[r²SCAN+U shifted to the HSE06 gap] K4FeO4 in P-1: calculated absorption onset energy minus bandgap = 0.03 eV, direct absorption onset at α = 10 μm⁻¹ = 2.76 eV, linear absorption coefficient (direct transitions, 589 nm) = 0.00 per μm, photovoltaic efficiency limit of a 0.5 μm film from direct optical transitions = 7.7 %